Simulation summary

amorphous InGaZnO4 of low density (5.24 g/cm³), O atom (of a hydroxyl; neighbours Ga at 1.94 Å (which has 4 O), Zn at 2.11 Å (4 O), In at 2.24 Å (6 O); H at 0.974 Å; 0.97 Å from the defect) at interstitial H (charge +1; as a hydroxyl; nearest metals Ga at 2.3 Å, Zn at 2.6 Å, In at 2.6 Å, Zn at 3.1 Å and Zn at 3.4 Å); r2SCAN ΔSCF (remark: a learned potential made the glass; without the cell's charged background, about 0.2 eV higher per unit of positive charge); O 1s chemical shift in binding energy, referenced to the average of all O sites in the defect-free film 2.22 eV